Computed values

compound	symmetry	method	remark	result	experimental value
CaZrO<sub>3</sub>	Pnma, No. 62	HSE06	-	theoretical E<sub>g</sub>^dir 5.22 eV; theoretical electronic band gap E<sub>g</sub> with SOC included 5.21 eV	-
C4H4MnN8O2	P21/c	HSE06	-	theoretical E<sub>g</sub>^dir 2.13 eV	-
Ag<sub>2</sub>Zn(SCN)<sub>4</sub>	C2/c, No. 15	HSE06	-	theoretical E<sub>g</sub>^dir 4.32 eV; theoretical electronic band gap E<sub>g</sub> with SOC included 4.25 eV	-
YMgScSe<sub>4</sub>	Imma, No. 74	HSE06	-	theoretical E<sub>g</sub>^dir 2.07 eV; theoretical electronic band gap E<sub>g</sub> with SOC included 1.93 eV; theoretical smallest direct gap including spin–orbit coupling (SOC) 1.93 eV	-
MgZnMoO<sub>4</sub>	Imma, No. 74	HSE06	-	theoretical E<sub>g</sub>^dir 1.87 eV	-
tetragonal BaC<sub>2</sub>	-	HSE06	-	theoretical E<sub>g</sub>^dir 3.47 eV; theoretical electronic band gap E<sub>g</sub> with SOC included 2.87 eV	-
Rb<sub>3</sub>Ho<sub>2</sub>YS<sub>6</sub>	C2/m, No. 12	r²SCAN+rVV10	4f levels left out	theoretical E<sub>g</sub>^dir 3.01 eV	-
NaCrSnS4	Pm	HSE06	-	theoretical E<sub>g</sub>^dir 2.28 eV; theoretical electronic band gap E<sub>g</sub> with SOC included 1.92 eV	-
BaCaCrF<sub>7</sub>	P2<sub>1</sub>/c, No. 14	HSE06	-	theoretical E<sub>g</sub>^dir 5.79 eV	-
CuC2O2N2H10Cl2	P-1	HSE06	-	theoretical E<sub>g</sub>^dir 3.54 eV	-
C<sub>12</sub>H<sub>7</sub>CuF<sub>5</sub>N	P-1, No. 2	HSE06	-	theoretical E<sub>g</sub>^dir 3.27 eV; theoretical electronic band gap E<sub>g</sub> with SOC included 3.26 eV	-
CsLiTlBr<sub>3</sub>	P2<sub>1</sub>/m, No. 11	r²SCAN+rVV10	-	theoretical E<sub>g</sub>^dir 3.94 eV; theoretical electronic band gap E<sub>g</sub> with SOC included 3.67 eV	-
SrTeSe<sub>2</sub>	Pm, No. 6	HSE06	-	theoretical E<sub>g</sub>^dir 1.13 eV; theoretical electronic band gap E<sub>g</sub> with SOC included 0.79 eV; theoretical smallest direct gap including spin–orbit coupling (SOC) 1.00 eV	-
CsK<sub>2</sub>Tl<sub>3</sub>F<sub>6</sub>	C2/m, No. 12	HSE06	-	theoretical E<sub>g</sub>^dir 4.33 eV; theoretical electronic band gap E<sub>g</sub> with SOC included 4.16 eV; theoretical smallest direct gap including spin–orbit coupling (SOC) 4.16 eV	-
HfTiSe4	P2/m	HSE06	-	theoretical E<sub>g</sub>^dir 0.61 eV; theoretical electronic band gap E<sub>g</sub> with SOC included 0.27 eV; theoretical smallest direct gap including spin–orbit coupling (SOC) 0.42 eV	-
Au3O2(CO3)2	P21/c	HSE06	-	theoretical E<sub>g</sub>^dir 1.12 eV; theoretical electronic band gap E<sub>g</sub> with SOC included 1.06 eV	-
RbLiMg(BH<sub>4</sub>)<sub>4</sub>	Aea2, No. 41	HSE06	-	theoretical E<sub>g</sub>^dir 7.85 eV; theoretical electronic band gap E<sub>g</sub> with SOC included 7.77 eV	-
CuNi<sub>2</sub>F<sub>6</sub>	C2/m, No. 12	r²SCAN+U	-	theoretical E<sub>g</sub>^dir 0.92 eV	-
Sr2GaTaO6	I4/m	HSE06	-	theoretical E<sub>g</sub>^dir 5.69 eV; theoretical electronic band gap E<sub>g</sub> with SOC included 5.59 eV; theoretical smallest direct gap including spin–orbit coupling (SOC) 5.59 eV	-
NaBi3V2O10	P1	HSE06	-	theoretical E<sub>g</sub>^dir 4.03 eV; theoretical electronic band gap E<sub>g</sub> with SOC included 3.59 eV; theoretical smallest direct gap including spin–orbit coupling (SOC) 3.62 eV	-
ZnAl<sub>2</sub>Se<sub>4</sub>	P-42m, No. 111	HSE06	-	theoretical E<sub>g</sub>^dir 3.09 eV; theoretical electronic band gap E<sub>g</sub> with SOC included 2.99 eV	ZnAl2Se4 (I-4): band gap 3.5 eV (single crystal, 298 K); ZnAl2Se4 (phase not stated): band gap 3.68 eV (single crystal, 10 K, direct, A exciton series limit, E||c, excitonic reflection spectra)
CrB<sub>2</sub>O<sub>4</sub>	C2/c, No. 15	HSE06	-	theoretical E<sub>g</sub>^dir 3.36 eV	-
SrCuH<sub>2</sub>F<sub>8</sub>	P-1, No. 2	HSE06	-	theoretical E<sub>g</sub>^dir 2.49 eV	-
Ra<sub>3</sub>TiTa<sub>2</sub>O<sub>9</sub>	P-1, No. 2	r²SCAN+U	-	theoretical E<sub>g</sub>^dir 0.83 eV; theoretical electronic band gap E<sub>g</sub> with SOC included 0.40 eV	-